Simulation summary

a-InZnO (In:Zn = 1:1), In atom (bonded to 6 O at 2.09 to 2.32 Å), undefected host, quenched structure no. 4 by r2SCAN with semicore states (remark: such values missed their lab check, which had only other elements; a learned potential made the glass) → ¹¹⁵In quadrupolar coupling constant C_Q -136 MHz